{"formula": "trigonal Sr8Ni7H24", "sg": "P-3m1", "xc": "r2SCAN", "net magnetic moment μ [μ_B/atom]": 0.00}
{"formula": "rhombohedral RhBO3", "sg": "R-3c", "xc": "r2SCAN", "net magnetic moment μ [μ_B/atom]": 0.00}
{"formula": "rhombohedral TlCu3In6GeTe13", "sg": "R3", "xc": "r2SCAN+rVV10", "net magnetic moment μ [μ_B/atom]": 0.00}
{"formula": "GeB2O5", "sg": "P21/c", "xc": "HSE06", "net magnetic moment μ [μ_B/atom]": 0.00}
{"formula": "Mg4W3Mo3O16", "sg": "P3m1", "xc": "r2SCAN", "net magnetic moment μ [μ_B/atom]": 0.00}
{"formula": "Cs2Rb8Cr11Te16", "sg": "Cm", "xc": "r2SCAN", "remark": "the magnetic order is undecided", "net magnetic moment μ [μ_B/atom]": 0.11}
{"formula": "tetragonal Cu3Be2B3S8", "sg": "P-4", "xc": "HSE06", "net magnetic moment μ [μ_B/atom]": 0.00}
{"formula": "tetragonal Sc2ZrC4", "sg": "P4/mmm", "xc": "PBEsol", "net magnetic moment μ [μ_B/atom]": 0.00}
{"formula": "rhombohedral Li4CrV3O8", "sg": "R-3m", "xc": "r2SCAN+U", "net magnetic moment μ [μ_B/atom]": 0.00}
{"formula": "tetragonal BaSrLa2Sc2HfRu2As2O8", "sg": "I4mm", "xc": "r2SCAN", "net magnetic moment μ [μ_B/atom]": 0.00}
{"formula": "beta-ZnP2O6", "xc": "HSE06", "net magnetic moment μ [μ_B/atom]": 0.00}
{"formula": "ilmenite-type MgGeO3", "xc": "r2SCAN", "net magnetic moment μ [μ_B/atom]": 0.00}
{"formula": "cubic NiP4F12", "sg": "I-43m", "xc": "r2SCAN+rVV10", "net magnetic moment μ [μ_B/atom]": 0.00}
{"formula": "rhombohedral CeTiN2", "sg": "R-3m", "xc": "r2SCAN", "net magnetic moment μ [μ_B/atom]": 0.00}
{"formula": "marcasite-type OsTe2", "xc": "r2SCAN+rVV10", "net magnetic moment μ [μ_B/atom]": 0.00}
{"formula": "tetragonal Ba7Bi3O2", "sg": "I4/mmm", "xc": "r2SCAN+rVV10", "net magnetic moment μ [μ_B/atom]": 0.00}
{"formula": "orthorhombic Mn3Ni5", "sg": "Cmmm", "xc": "r2SCAN", "net magnetic moment μ [μ_B/atom]": 0.74}
{"formula": "tetragonal Nb4MoBeSi2", "sg": "I4/mcm", "xc": "r2SCAN", "net magnetic moment μ [μ_B/atom]": 0.00}
{"formula": "rhombohedral KCdBr3", "sg": "R-3", "xc": "r2SCAN", "net magnetic moment μ [μ_B/atom]": 0.00}
{"formula": "triclinic La2BiV3O12", "sg": "P-1", "xc": "r2SCAN", "net magnetic moment μ [μ_B/atom]": 0.00}
{"formula": "hexagonal Ti6CoBi2", "sg": "P-62m", "xc": "PBEsol", "net magnetic moment μ [μ_B/atom]": 0.00}
{"formula": "tetragonal LiHoS2", "sg": "P-42_1m", "xc": "r2SCAN+rVV10", "remark": "4f moments left out", "net magnetic moment μ [μ_B/atom]": 0.00}
{"formula": "chalcopyrite BeGeN2", "xc": "r2SCAN", "net magnetic moment μ [μ_B/atom]": 0.00}
{"formula": "tetragonal LiGaO2", "sg": "I-42d", "xc": "HSE06", "net magnetic moment μ [μ_B/atom]": 0.00}